V5W2Cr(100) surface (I4/mmm), film thickness 10.6 Å by HISS → vacuum work function 4.99 eV